Computed values

crystal & system & method & remark & segregation energy at the preferred site with respect to the substitutional position in bulk Ru (negative = exothermic) [eV] \\
\hline
Nb impurity at the (21-31) twin boundary of hcp Ru & solute coverage of one atom per 0.93 nm² & DFT (PBEsol) & the same calculation in r2SCAN missed its lab check & -0.73 \\